Computed values

1. Nb4In3 (space group I4/mmm): PET-OMat-S (machine-learned potential) compression modulus 110 GPa
2. Ba2UMnO6 (space group Fm-3m): DFT (PBEsol) (remark: doubtful: the cell is unstable against strain in DFT) elastic constant C11 -152.5 GPa, elastic constant C12 230.6 GPa, elastic constant C44 57.70 GPa
3. ordered Hf0.5Ti0.5O2 (space group Cmmm): DFT (PBEsol) atomic volume 11.3 Å^3/atom
4. Sb5Ga3As8 (space group Pmm2): DFT (PBEsol) E_form 0.14 eV/atom
5. CaMg5Se6 (space group C2/m), -0.8% biaxial strain in the (100) plane: WC atomic volume 21.3 Å^3/atom
6. Sb2CuCS2 (space group P3m1): RPA@r2SCAN E_form 0.37 eV/atom
7. C2I4O2Pt2 (space group C2/c), at 4 GPa: rev-vdW-DF2 atomic volume 23.6 Å^3/atom
8. Sr2Cu2O5 (space group Pbam), -1% uniaxial strain along [001]: mBEEF calculated bandgap energy 0.00 eV